{"formula": "β-Ga2O3", "case": "nitrogen-vacancy pair (N_O–V_Ga), charge +3, spin 1/2, on the Ga site with 4 O at a mean 1.84 Å and the O site with 3 Ga at a mean 1.91 Å, about Cs symmetry, nucleus: Ga with 5 O at 1.89 to 2.04 Å, 3.22 Å from the atom with the most spin", "xc": "DD-PBE0 on HSE06 geometries", "remark": "the isotropic part lacks core polarization", "isotropic ⁶⁹Ga hyperfine coupling a [MHz]": 10.3, "axial ⁶⁹Ga hyperfine coupling b (A∥ = a + 2b) [MHz]": 1.50}
{"formula": "GaN", "case": "iron-vacancy pair (Fe_Ga–V_Ga), charge -3, spin 5/2, about C1 symmetry, nucleus: Ga with 4 N at 1.85 to 1.99 Å, 3.14 Å from the atom with the most spin", "xc": "PBEsol on HSE06 geometries", "remark": "the isotropic part lacks core polarization", "isotropic ⁶⁹Ga hyperfine coupling a [MHz]": 28.1, "axial ⁶⁹Ga hyperfine coupling b (A∥ = a + 2b) [MHz]": 1.88}